Computed values

Calculations on Sc2TeSe [P-6m2] ([0001] axis strained uniaxially by +1.5%) with WC yield a density of states within about 0.2 eV of the Fermi level of 0.748 states/eV per atom and a mean Fermi velocity of 2.850 10⁵ m/s. With r2SCAN+D3(BJ)-ATM, we obtain for VZr3N4 [Pmm2] a density of states within about 0.2 eV of the Fermi level of 0.475 states/eV per atom. With PBEsol+SOC, we obtain for Li3Ru [P63/mmc] (on the lattice of Mg3Ru) a density of states within about 0.2 eV of the Fermi level of 1.048 states/eV per atom, a largest spin moment on one atom of 1.284 μB and a largest orbital moment on one atom, in size of 0.288 μB. Calculations on Ru2Nb [P63/mmc] (lattice parameters set to MoRu2 values) with rSCAN yield a density of states within about 0.2 eV of the Fermi level of 0.943 states/eV per atom. With MS0, we obtain for PtTiSr [P4/nmm] a density of states within about 0.2 eV of the Fermi level of 0.964 states/eV per atom. Calculations on TiPt4Al [Cmmm] (+2% biaxial strain in the (001) plane) with PBEsol yield a density of states within about 0.2 eV of the Fermi level of 0.429 states/eV per atom, an energy relative to the unstrained cell of 6.716 meV/atom and a mean in-plane stress, positive in tension of 3.525 GPa. With LDA, we obtain for TaIr [P4/mmm] (+0.5% uniaxial strain along [100]) a density of states within about 0.2 eV of the Fermi level of 0.710 states/eV per atom, a mean Fermi velocity of 6.588 10⁵ m/s, an energy relative to the unstrained cell of 0.463 meV/atom and a uniaxial stress, positive in tension of 1.933 GPa. With r²SCAN, we obtain for hexagonal close-packed Ir (+3.6% equibiaxial strain in (11-20), other strain components zero) a density of states within about 0.2 eV of the Fermi level of 1.294 states/eV per atom, a mean Fermi velocity of 5.039 10⁵ m/s, an energy relative to the unstrained cell of 91.34 meV/atom and a mean in-plane stress, positive in tension of 25.73 GPa. Calculations on Ni3RuLu2 [R-3m] with rev-vdW-DF2 yield a density of states within about 0.2 eV of the Fermi level of 0.949 states/eV per atom. With HSE06, we obtain for Nb3Mo2TiC3 [R3] a density of states within about 0.2 eV of the Fermi level of 0.350 states/eV per atom. With LDA, we obtain for AgRu [P3m1] (lattice parameters set to RuIr values) a density of states within about 0.2 eV of the Fermi level of 0.959 states/eV per atom. With HISS+SOC, we obtain for AlZn2Cd4 [I4/mmm] a density of states within about 0.2 eV of the Fermi level of 0.327 states/eV per atom.